Calculated properties

According to DFT (PBE), CrFeB8 [P2_1/c] has a volume per atom of 7.3 Å³ per atom.
At the r²SCAN+U level, VMoCl6 [R-3] shows a volume per atom of 22.3 Å³ per atom.